Simulation summary

| Formula | Symmetry | Case | Functional | Direction-averaged lattice contribution to the thermal conductivity at 450 K from Boltzmann transport theory at the r2SCAN level [W/mK] | Minimum principal component of κph(450 K) from the BTE at the r²SCAN level [W/mK] | Anisotropy factor κ_lat(max)/κ_lat(min) at T = 450 K from the BTE with the r2SCAN meta-GGA | Average relative linewidth ⟨Γ/ω⟩ at 450 K from the r2SCAN phonon Boltzmann equation [%] | off-diagonal fraction κOD/κL at 450 K (BTE, r2SCAN) [%] |
|---|---|---|---|---|---|---|---|---|
| ordered MgSe₀.₅S₀.₅ | P-4m2, tetragonal | temperature: 450 | Boltzmann equation in r²SCAN | 12.98 | 11.08 | 1.26 | 1.25 | 0.78 |
| BeAlAsTe | R3m, rhombohedral | temperature: 450 | Boltzmann equation in r²SCAN | 34.31 | 28.66 | 1.30 | 0.59 | 0.21 |
| LaBi₃Ge₃Se₉S₃ | R3c, rhombohedral | temperature: 450 | Boltzmann equation in r²SCAN | 0.27 | 0.26 | 1.05 | 6.18 | 64.89 |